Computed values

SG4 run on D022 Al3Nb finished: calculated band gap Eg = 0.00 eV; vs expt.: Al3Nb (tI8 (Al3Ti type), I4/mmm): band gap 0 eV (a metal, no gap)
r2SCAN run on Hf3S8Te2Zr2 (space group P-3m1, #164), phosphorus substitutional on sulfur (site 1 of 4), substitution level 1/32 finished: DOS within ~0.4 eV of EF = 0.148 states/eV per atom
r2SCAN run on MgZn5O6 (space group Pm), Ga substituting for Zn (site 3 of 5), 1 in 10 finished: lattice constant a = 5.587 Å, cell length b = 3.237 Å, cell length c = 7.904 Å, average distance from the impurity site to the 4 nearest atoms = 1.890 Å, volume change per atom = 0.984 %
PBEsol run on (110) Co2MgNb surface (space group P4/mmm, #123), 4.3 Å thick layer finished: DOS within ~0.2 eV of EF = 0.912 states/eV per atom, largest on-site spin moment = 0.000 Bohr magnetons
PBEsol run on CuLa2Pd2 (space group Immm, #71) finished: lowest optical phonon frequency at Γ (imaginary shown as negative) = 73.93 1/cm
PBEsol run on Sr2ScIr4Ge3 (space group P-4m2), neutral Sc-on-Ir antisite (site 1 of 3), 30-atom cell, from the pure elements finished: energy of formation = 0.40 eV
HSE06 run on Au5BiS4 (space group P-1), As substituting for S (2-fold site), 1 in 12 finished: calculated largest eigenvalue gap in the neighborhood of the Fermi level = 0.607 eV, calculated energy gap between occupied and unoccupied states = 0.000 eV
r²SCAN+SOC run on SrTi4O8 (space group R-3m), Y substituting for Sr, 1 in 4 finished: DOS within ~0.4 eV of EF = 0.534 states/eV per atom
SCAN+rVV10 run on (11-20) Co2Cu3Ni surface (space group P3m1, #156), 7.4 Å thick layer finished: DOS within ~0.2 eV of EF = 0.540 states/eV per atom, spin polarization P close to the Fermi level = -40.83 %, largest on-site spin moment = 2.057 Bohr magnetons
r²SCAN+D3(BJ) run on Pt3S2Se2Te2 (space group P3m1, #156), neutral sulfur vacancy (site 1 of 2), 36 atoms per supercell finished: average nearest-neighbor outward relaxation at the defect site = 0.131 Å, max. displacement of host atoms = 0.268 Å
SCAN+rVV10 run on Sr3Au9Ag2 (space group C2/m), Ga substituting for Au (8-fold site), 1 in 18 finished: DOS within ~0.4 eV of EF = 0.299 states/eV per atom
optPBE-vdW run on (110) Au2GaMn surface (space group Fm-3m, #225), 8.9 Å thick layer finished: E_vac − EF = 4.84 eV